Calculated properties

formula, space group, functional, unit cell dimension a [Å], b lattice parameter [Å], unit cell dimension c [Å], mass density [g cm⁻³], nearest-neighbor distance averaged over all atoms [Å], conventional unit cell angle β [°]
TeSe2, C2/m, r²SCAN+D3(BJ), 8.039, 3.944, 5.336, 5.609, 2.546, 92.31